Compound & Method & Remark & Separation work [J/m2] \\
\hline
Co2FeGa(111)/c-BN(110) interface & r2SCAN+rVV10 & this method failed a lab check: work of separation & 2.27 \\